An O atom (bonded to 3 Ga; 2.60 Å from the defect) at interstitial H (charge -1; as a hydroxyl; nearest metals Ga at 2.4 Å, Ga at 2.5 Å, Ga at 2.6 Å, Ga at 3.1 Å and Ga at 3.2 Å) in amorphous ternary oxide containing gallium and zinc in a mole ratio of 5 to 1 was studied in LAK on r2SCAN geometries (remark: such values missed their lab check; a learned potential made the glass; metals trap two of the electrons; includes a lasting rearrangement of the glass), where its ¹⁷O quadrupole coupling constant (C_Q) equals 5.06 MHz.
Within DFT-r2SCAN, an O atom (bonded to 2 Ga and 2 Zn at 1.81 to 2.20 Å) in amorphous 2:1:3 indium-gallium-zinc oxide (non-defective cell, melt-quench realization 4) (remark: such values missed their lab check; a learned potential made the glass) is found to have a ¹⁷O quadrupole coupling constant (C_Q) of 3.72 MHz and an electric field gradient asymmetry parameter of 0.58.
Within LAK on r2SCAN geometries, an O atom (bonded to 1 In, 1 Ga and 1 Zn; 3.14 Å from the defect) at an O vacancy holding one H (charge -1; as H on metal; the missing O was bonded to 1 In and 2 Zn; nearest metals Zn at 1.8 Å, In at 1.9 Å, Zn at 1.9 Å, In at 3.1 Å and Ga at 3.5 Å) in amorphous 3:1:2 indium-gallium-zinc oxide (remark: such values missed their lab check; a learned potential made the glass; it may ionize in a larger cell; metals trap two of the electrons, and in HSE06 such forms are almost never as stable as charge +1) is found to have a ¹⁷O quadrupole coupling constant (C_Q) of 4.86 MHz.
An O atom (bonded to 2 Ga and 1 Zn; 2.88 Å from the defect) at an O vacancy (charge 0; the missing O was bonded to 3 Ga and 1 Zn; nearest metals Ga at 1.6 Å, Ga at 1.7 Å, Ga at 2.1 Å, Zn at 2.4 Å and Ga at 3.1 Å) in amorphous Ga-Zn oxide (Ga:Zn = 1:2) was studied in DFT-r2SCAN (remark: such values missed their lab check; a learned potential made the glass), where its ¹⁷O quadrupole coupling constant (C_Q) equals 5.54 MHz and its electric field gradient asymmetry parameter equals 0.38.
An O atom (bonded to 1 In and 2 Ga; 2.48 Å from the defect) at an O vacancy (charge +2; the missing O was bonded to 2 In, 1 Ga and 1 Zn; nearest metals In at 2.0 Å, Zn at 2.0 Å, In at 2.4 Å, Ga at 2.6 Å and Ga at 3.6 Å) in amorphous 2:3:1 indium-gallium-zinc oxide was studied in LAK on r2SCAN geometries (remark: such values missed their lab check; a learned potential made the glass), where its ¹⁷O quadrupole coupling constant (C_Q) equals 5.13 MHz.
An O atom (bonded to 2 Ga and 1 Zn; 3.32 Å from the defect) at an O vacancy (charge 0; the missing O was bonded to 2 Ga and 1 Zn; nearest metals Zn at 1.3 Å, Ga at 1.6 Å, Ga at 2.8 Å, Ga at 3.2 Å and Ga at 3.5 Å) in amorphous ternary oxide containing gallium and zinc in a mole ratio of 2 to 1 was studied in DFT-r2SCAN (remark: such values missed their lab check; a learned potential made the glass; includes a lasting rearrangement of the glass), where its ¹⁷O quadrupole coupling constant (C_Q) equals 3.25 MHz and its electric field gradient asymmetry parameter equals 0.40.
Within DFT-r2SCAN, an O atom (bonded to 4 In; 3.99 Å from the defect) at an O vacancy holding one H (charge -1; as H on metal; the missing O was bonded to 2 In and 1 Ga; nearest metals Ga at 1.9 Å, In at 2.1 Å, In at 2.3 Å, In at 3.2 Å and Ga at 3.3 Å) in amorphous ternary oxide containing indium and gallium in a mole ratio of 2 to 1 (remark: such values missed their lab check; a learned potential made the glass; metals trap two of the electrons, and in HSE06 such forms are almost never as stable as charge +1) is found to have a ¹⁷O quadrupole coupling constant (C_Q) of 2.88 MHz and an electric field gradient asymmetry parameter of 0.72.
Within LAK on r2SCAN geometries, an O atom (bonded to 1 In and 3 Zn; 3.75 Å from the defect) at an O vacancy holding one H (charge +1; as H on metal; the missing O was bonded to 1 In and 3 Zn; nearest metals Zn at 2.0 Å, Zn at 2.2 Å, In at 2.6 Å, Zn at 2.7 Å and Zn at 3.2 Å) in amorphous In-Zn oxide (In:Zn = 1:5) (remark: such values missed their lab check; a learned potential made the glass) is found to have a ¹⁷O quadrupole coupling constant (C_Q) of -2.63 MHz.
An O atom (bonded to 3 Ga; 3.60 Å from the defect) at an O vacancy (charge +2; the missing O was bonded to 1 In and 2 Ga; nearest metals In at 2.3 Å, Ga at 2.5 Å, Ga at 2.9 Å, Ga at 3.1 Å and Ga at 3.3 Å) in amorphous ternary oxide containing indium and gallium in a mole ratio of 1 to 5 was studied in HSE06 on r2SCAN geometries (remark: such values missed their lab check; a learned potential made the glass; includes a lasting rearrangement of the glass), where its ¹⁷O quadrupole coupling constant (C_Q) equals 6.24 MHz.
Within DFT-r2SCAN, an O atom (bonded to 3 In and 1 Zn; 3.46 Å from the defect) at an O vacancy (charge +2; the missing O was bonded to 4 In; nearest metals In at 2.1 Å, In at 2.3 Å, In at 2.5 Å, In at 2.6 Å and In at 3.3 Å) in amorphous ternary oxide containing indium and zinc in a mole ratio of 2 to 1 (remark: such values missed their lab check; a learned potential made the glass) is found to have a ¹⁷O quadrupole coupling constant (C_Q) of 2.40 MHz and an electric field gradient asymmetry parameter of 0.67.
Within LAK on r2SCAN geometries, an O atom (bonded to 3 Ga; 2.56 Å from the defect) (the lower in coupling of 2 such) at an O vacancy holding one H (charge +1; as H on metal; the missing O was bonded to 3 Ga; nearest metals Ga at 1.7 Å, Ga at 2.1 Å, Ga at 2.3 Å, Ga at 3.3 Å and Ga at 3.3 Å) in Ga₂O₃ in the amorphous state (remark: such values missed their lab check; a learned potential made the glass) is found to have a ¹⁷O quadrupole coupling constant (C_Q) of 4.90 MHz.
An O atom (bonded to 1 In, 1 Ga and 1 Zn; 3.84 Å from the defect) at interstitial H (charge +1; as a hydroxyl; nearest metals Ga at 2.2 Å, Ga at 2.4 Å, Zn at 2.5 Å, In at 3.0 Å and In at 3.0 Å) in amorphous 3:2:1 indium-gallium-zinc oxide was studied in LAK on r2SCAN geometries (remark: such values missed their lab check; a learned potential made the glass), where its ¹⁷O quadrupole coupling constant (C_Q) equals 3.99 MHz.
An O atom (bonded to 1 In and 2 Zn; 2.51 Å from the defect) at interstitial H (charge -1; as H on metal; nearest metals Ga at 1.6 Å, Zn at 1.8 Å, In at 2.5 Å, Zn at 2.7 Å and Ga at 3.1 Å) in amorphous 4:1:1 indium-gallium-zinc oxide was studied in DFT-r2SCAN (remark: such values missed their lab check; a learned potential made the glass; usually not the lowest form at this charge; includes a lasting rearrangement of the glass), where its ¹⁷O quadrupole coupling constant (C_Q) equals 4.82 MHz and its electric field gradient asymmetry parameter equals 0.13.
Within DFT-r2SCAN, an O atom (bonded to 3 In and 1 Zn at 2.13 to 2.33 Å) in amorphous ternary oxide containing indium and zinc in a mole ratio of 1 to 2 (non-defective cell, melt-quench realization 7) (remark: such values missed their lab check; a learned potential made the glass) is found to have a ¹⁷O quadrupole coupling constant (C_Q) of -2.94 MHz and an electric field gradient asymmetry parameter of 0.31.
An O atom (bonded to 1 In and 2 Zn; to 2 In and 2 Zn without the defect; 2.26 Å from the defect) at an O vacancy (charge +2; the missing O was bonded to 1 Ga and 3 Zn; nearest metals Zn at 1.7 Å, Zn at 2.4 Å, Ga at 2.4 Å, Zn at 3.0 Å and Ga at 3.3 Å) in amorphous 1:1:2 indium-gallium-zinc oxide was studied in DFT-r2SCAN (remark: such values missed their lab check; a learned potential made the glass; includes a lasting rearrangement of the glass), where its ¹⁷O quadrupole coupling constant (C_Q) equals 3.04 MHz and its electric field gradient asymmetry parameter equals 0.54.
Within HSE06 on r2SCAN geometries, an O atom (neighbours Ga at 1.85 Å (which has 4 O), Ga at 2.08 Å (5 O), In at 2.12 Å (5 O); 2.16 Å from the defect) at an O vacancy (charge +2; the missing O was bonded to 1 In and 3 Ga; nearest metals In at 2.0 Å, Ga at 2.3 Å, Ga at 2.3 Å, Ga at 2.6 Å and Ga at 3.4 Å) in amorphous In-Ga-Zn oxide (In:Ga:Zn = 1:2:1) (remark: such values missed their lab check; a learned potential made the glass; includes a lasting rearrangement of the glass) is found to have a ¹⁷O quadrupole coupling constant (C_Q) of 4.75 MHz and an electric field gradient asymmetry parameter of 0.43.
An O atom (bonded to 1 In and 3 Ga; 3.34 Å from the defect) at an O vacancy holding one H (charge -1; as H on metal; the missing O was bonded to 1 In and 2 Ga; nearest metals In at 1.8 Å, Ga at 1.8 Å, Ga at 2.4 Å, Ga at 3.2 Å and Ga at 3.3 Å) in amorphous 1:4:1 indium-gallium-zinc oxide was studied in LAK on r2SCAN geometries (remark: such values missed their lab check; a learned potential made the glass; metals trap two of the electrons, and in HSE06 such forms are almost never as stable as charge +1), where its ¹⁷O quadrupole coupling constant (C_Q) equals 2.89 MHz.
Within HSE06 on r2SCAN geometries, an O atom (bonded to 4 In; 3.76 Å from the defect) at an O vacancy (charge +2; the missing O was bonded to 1 In and 3 Zn; nearest metals Zn at 2.2 Å, In at 2.2 Å, Zn at 2.3 Å, Zn at 2.3 Å and In at 2.8 Å) in amorphous 5:1:3 indium-gallium-zinc oxide (remark: such values missed their lab check; a learned potential made the glass) is found to have a ¹⁷O quadrupole coupling constant (C_Q) of 2.41 MHz.
Within HSE06 on r2SCAN geometries, an O atom (bonded to 2 In and 1 Zn; 3.02 Å from the defect) at two interstitial H from a split H2 (charge 0; as one H on metal and a hydroxyl; the metals nearest to either H are Zn at 1.6 Å, In at 2.7 Å, In at 2.8 Å, Zn at 2.8 Å and In at 3.1 Å) in amorphous 2:1:2 indium-gallium-zinc oxide (remark: such values missed their lab check; a learned potential made the glass; the sign means little, as η is near 1) is found to have a ¹⁷O quadrupole coupling constant (C_Q) of -3.16 MHz.
An O atom (bonded to 4 In at 2.12 to 2.38 Å) (the lower in coupling of 2 such) in amorphous ternary oxide containing indium and zinc in a mole ratio of 5 to 1 (non-defective cell, melt-quench realization 7) was studied in HSE06 on r2SCAN geometries (remark: such values missed their lab check; a learned potential made the glass), where its ¹⁷O quadrupole coupling constant (C_Q) equals -2.75 MHz.
An O atom (bonded to 1 Ga and 3 Zn; 3.71 Å from the defect) at interstitial H (charge +1; as a hydroxyl; nearest metals Ga at 2.3 Å, Zn at 2.4 Å, Zn at 2.4 Å, Ga at 2.7 Å and Zn at 2.7 Å) in amorphous 1:3:2 indium-gallium-zinc oxide was studied in LAK on r2SCAN geometries (remark: such values missed their lab check; a learned potential made the glass), where its ¹⁷O quadrupole coupling constant (C_Q) equals 2.75 MHz.
An O atom (bonded to 4 Zn; 3.13 Å from the defect) at an O vacancy (charge +2; the missing O was bonded to 1 Ga and 3 Zn; nearest metals Zn at 2.3 Å, Zn at 2.4 Å, Zn at 2.5 Å, Ga at 3.1 Å and Zn at 3.4 Å) in amorphous ternary oxide containing gallium and zinc in a mole ratio of 1 to 5 was studied in LAK on r2SCAN geometries (remark: such values missed their lab check; a learned potential made the glass; includes a lasting rearrangement of the glass; the sign means little, as η is near 1), where its ¹⁷O quadrupole coupling constant (C_Q) equals 1.38 MHz.
Within DFT-r2SCAN, an O atom (bonded to 2 In, 1 Ga and 1 Zn; 3.81 Å from the defect) at an O vacancy with one H 3.2 Å away (charge -1; as H on metal; the missing O was bonded to 3 In and 1 Ga; the metals nearest to the vacant site are Zn at 1.4 Å, In at 1.8 Å, In at 2.3 Å, Ga at 3.0 Å and Ga at 3.5 Å) in amorphous InGaZnO4 of low density (5.53 g/cm³) (remark: such values missed their lab check; a learned potential made the glass; metals trap two of the electrons, and in HSE06 such forms are almost never as stable as charge +1; includes a lasting rearrangement of the glass) is found to have a ¹⁷O quadrupole coupling constant (C_Q) of -1.87 MHz and an electric field gradient asymmetry parameter of 0.17.
An O atom (bonded to 1 In and 2 Ga; to 2 In and 2 Ga without the defect; 3.87 Å from the defect) at an O vacancy holding two H (charge +2; as one H on metal and a hydroxyl; the missing O was bonded to 3 In and 1 Ga; nearest metals In at 2.0 Å, In at 2.2 Å, Ga at 2.4 Å, In at 2.8 Å and In at 3.8 Å) in amorphous ternary oxide containing indium and gallium in a mole ratio of 1 to 1 was studied in HSE06 on r2SCAN geometries (remark: such values missed their lab check; a learned potential made the glass), where its ¹⁷O quadrupole coupling constant (C_Q) equals 5.51 MHz.